formula, symmetry, system, experimental value, functional, remark, result
monoclinic Hf2ZrTiO8, P2/m, +1% uniaxial strain along [001], -, SevenNet-0+D3(BJ) (machine-learned potential), -, strain-induced change in total energy 0.424 meV atom⁻¹; uniaxial stress σ (positive in tension) 1.147 GPa
bismuth (Bi), -, 2D sheet, -, GGA-PBEsol, "doubtful: the k-points may have missed a band edge, or a crossing of bands", ionization potential (IP) 3.89 eV
cubic ScCoTe, P-43m, -, -, GGA-PBEsol, -, calculated density 6.703 g cm⁻³; mean nearest-neighbor separation 2.630 angstrom; lattice parameter a 6.122 angstrom
monoclinic In2Al3As5, C2, -1.5% biaxial strain in the (001) plane, -, GGA-PBEsol, -, electron effective mass 0.07 m₀
aluminum nitride (AlN), -, 2D sheet, -, rSCAN, -, ionization potential (IP) 5.61 eV
monoclinic PdNi3Si4, Pm, -, -, GGA-PBEsol, -, lattice parameter a 5.248 angstrom; lattice constant b 3.351 angstrom; lattice constant c 5.699 angstrom; calculated density 6.542 g cm⁻³; mean nearest-neighbor separation 2.299 angstrom; interaxial angle β in the conventional cell 90.27 °
tetragonal aluminum tantalate (AlTaO4), I41/a, -, -, MS2, doubtful: it includes the strain energy of another functional's geometry, E − E(P2/c) 38.87 meV atom⁻¹
theta-alumina, -, -, Al2O3 (δ): formation enthalpy = -1665 kJ/mol (298 K), SevenNet-0 (machine-learned potential), -, enthalpy of formation -3.04 eV atom⁻¹
monoclinic YGa5N6, P2/m, -, -, GGA-PBE, -, calculated electronic band gap 0.00 eV
rhombohedral Fe5CuSe6, R-3, +0.5% biaxial strain in the (0001) plane, -, GGA-PBE, -, electronic density of states near the Fermi level (within about 0.4 eV) 0.959 states/eV per atom; electron spin polarization in an energy window around EF -34.44 %; maximum local spin moment 2.582 μ_B; strain-induced change in total energy 0.385 meV atom⁻¹; mean in-plane stress σ∥ (positive = tensile) 0.655 GPa
rhombohedral Zn7S4Se3, R3m, -, -, Stillinger-Weber (force field), -, mean atomic volume 21.1 Å³ per atom
trigonal MgGeNP, P3m1, -, -, MACE-MPA-0 (machine-learned potential), -, softest optical mode frequency at q = 0 (negative if unstable) 143.5 1/cm
SnGeSi2O8, Immm, at 3 GPa, -, HSE06@PBE, -, calculated direct band gap 4.570 eV
lead(II) oxide (PbO), -, "2D sheet, -1.2% uniaxial strain in its plane, at right angles to a shortest lattice vector", -, r²SCAN, -, lattice parameter a 4.737 angstrom; lattice constant b 5.586 angstrom; mean nearest-neighbor separation 2.223 angstrom; thickness d from the bottommost to the topmost atom 2.721 angstrom; minimum first-shell distance around Pb 2.223 angstrom; longest Pb bond length in the first coordination shell 2.478 angstrom
trigonal VNbN2, P3m1, -, -, MACE-MPA-0 (machine-learned potential), doubtful: it relaxed to a cell whose proportions differ from the given one's by over 8%, mean atomic volume 11.9 Å³ per atom
B2 VMn, -, -2% biaxial strain in the (001) plane, -, GGA-PBEsol, -, total density of states (TDOS) at EF 0.310 states/eV per atom; Fermi-surface average of vF 5.756 10⁵ m/s; strain-induced change in total energy 18.31 meV atom⁻¹; mean in-plane stress σ∥ (positive = tensile) -12.83 GPa
3C-silicon carbide, F-43m, +1% biaxial strain in the (111) plane, -, GGA-PBEsol, -, softest optical mode frequency at q = 0 (negative if unstable) 766.0 1/cm
orthorhombic TiCrO2Br2, Pmm2, on the lattice of TiCrO2Cl2, -, r2SCAN+rVV10, -, electronic density of states near the Fermi level (within about 0.2 eV) 0.416 states/eV per atom; electron spin polarization in an energy window around EF 100 %; maximum local spin moment 2.571 μ_B
CsCl-type cesium iodide, -, -, "band gap = 6.0 eV (approximate, undoped)", GW (G₀W₀@PBE), -, calculated electronic band gap 5.48 eV
cubic Zr3TiN4, Pm-3m, -, -, GGA-PBEsol, -, enthalpy of formation -1.91 eV atom⁻¹
monoclinic HfZr5N6, C2/m, +1% uniaxial strain along [001], -, GGA-PBE, -, longest N bond length in the first coordination shell 2.324 angstrom; ⟨ε⊥⟩ -0.247 %
rhombohedral K3RbSeS4, R3m, -, -, HSE06+D3(BJ), -, calculated electronic band gap 1.78 eV
Mo3Zr2N5, R-3m, -, -, PET-OMat-S (machine-learned potential), -, mean atomic volume 10.9 Å³ per atom
Pb3MgSnS5, I4mm, +1% biaxial strain in the (100) plane, -, SevenNet-l3i5 (machine-learned potential), -, mean atomic volume 25.6 Å³ per atom
tetragonal MgZn3O4, I-42m, -1.5% biaxial strain in the (001) plane, -, PET-OMAD-S (machine-learned potential), -, strain-induced change in total energy 1.750 meV atom⁻¹; mean in-plane stress σ∥ (positive = tensile) -1.610 GPa
orthorhombic In3AlSb3As, Pmmm, -, -, PET-MAD-S 1.6 (machine-learned potential), -, softest optical mode frequency at q = 0 (negative if unstable) 31.45 1/cm
trigonal WMo3Se5Te3, P3m1, -, -, AM05, -, hole conductivity effective mass (directional harmonic mean) 1.297 m₀
Sb2Se2Te, -, "2D sheet, -0.8% biaxial strain in its plane", -, PBE+D3(BJ), doubtful, E_vac − E_CBM 4.39 eV
rhombohedral Ta3Ni8Al, R3m, -, -, PET-OMat-S (machine-learned potential), -, Voigt–Reuss–Hill shear modulus 84.81 GPa; Young's modulus (Voigt–Reuss–Hill average) 224.5 GPa; elastic stiffness constant C11 336.1 GPa; elastic stiffness constant C12 156.1 GPa; elastic stiffness constant C13 144.4 GPa; elastic stiffness constant C33 348.2 GPa
tetragonal HfSnTe4, I-4, +2.4% biaxial strain in the (001) plane, -, GGA-PBEsol, doubtful: the gap is so narrow that the bands may be inverted, electron effective mass 0.65 m₀
InGaO3, R32, +2% biaxial strain in the (0001) plane, -, LDA, -, electron effective mass 0.16 m₀
LaCuHf2O6, P4/mmm, on the lattice of LaCuTi2O6, -, GGA-PBE, doubtful, hole conductivity effective mass (directional harmonic mean) 2.711 m₀